Calculated properties

Compound  Case  Functional  Remark  Transition-state energy above the adsorbed reactants [eV]  TS energy relative to isolated reactants [eV]  Activation barrier for the reverse reaction, starting from the adsorbed products [eV]
α-cristobalite SiO2(101) with 4.9 single silanols per nm²  reaction O-Si(SiCl3)Cl2* + H2O + NH3 → O-Si(SiCl3)Cl(OH)* + NH3·HCl (co-reactant's ligand exchange; following O-H* + Si2Cl6 → O-Si(SiCl3)Cl2* + HCl; the grafted Si is bonded to one O of the surface; SiCl3 = trichlorosilyl), 1.63 nm² cell  HSE06-D3(BJ)//r²SCAN+rVV10  r2SCAN+rVV10 missed its lab check on barriers  0.23  -1.04  1.17